## scheelite-type lutetium vanadate (I4_1/a), Au_V defect, substituted fraction x = 1/4
HSE results
c: 10.88 Å
average distance from the dopant site to its 4 nearest neighbors: 1.953 Å
volume change per atom: 0.715 %